Calculated properties

DFT (r2SCAN) run on ZrZnAl2 intermetallic (space group P4/mmm) finished: interband imaginary permittivity ε″ at 3 eV = 17, interband imaginary permittivity ε″ at 5 eV = 14